Calculated properties

1. intermetallic YAuPb (space group F-43m), (110) facet, film 4.8 angstroms in thickness: r²SCAN (remark: doubtful: it includes the strain energy of another functional's geometry) E_surf 1.05 J m-2
2. tungsten digermanide (space group I4/mmm), (110) facet, film 14.0 angstroms in thickness: PBE E_surf 1.63 J m-2
3. calcium indium gold nitride (Ca4InAuN2) (space group Amm2): HSE06 calculated energy band gap 0.00 eV
4. Ga2AlAs3 (space group Imm2), (010) surface, 6.0 Å film: LDA CBM depth below vacuum 5.12 eV
5. delafossite silver aluminum oxide (space group R-3m), (11-20) facet, film 5.8 angstroms in thickness: HSE06@PBE ionization potential (IP) 6.25 eV
6. IrPtSi2 (space group Pmc21): PBEsol lattice constant a 3.543 angstrom, unit-cell edge length b 6.020 angstrom, unit cell dimension c 5.437 angstrom
7. Sc2Ge2Te5 (space group P-3m1), neutral Sc monovacancy, supercell of 36 atoms: rev-vdW-DF2 (remark: doubtful: the moment doesn't fit the electron count, so bands are partly filled on this k-mesh) total magnetic moment per cell 0.778 μB, highest spin moment of any atom 0.125 μB
8. Y2TaNbO8 (space group P-1): PBEsol me* 0.66 m₀